Simulation summary

r2SCAN run on (310)-oriented tetragonal B5H9 surface (I4mm) finished: surface energy = 0.0 J/m^2